DFT results

At the RPBE at r2SCAN's lattice level, the (O_C–H_i) defect complex in 4H-silicon carbide in P63mc (4H host, C1-symmetric defect of net charge -1) shows an average distance between the defect H atom and 2 neighboring Si atoms of 1.645 angstrom and a d_min(O–Si) at the defect of 1.650 angstrom.
According to DFT-r2SCAN, H_i in hafnium silicate in I41/amd (-1 charge state, C_2h symmetry) has an average distance between the defect H atom and 2 neighboring Si atoms of 1.603 angstrom and a net integrated spin magnetization of 0 Bohr magnetons.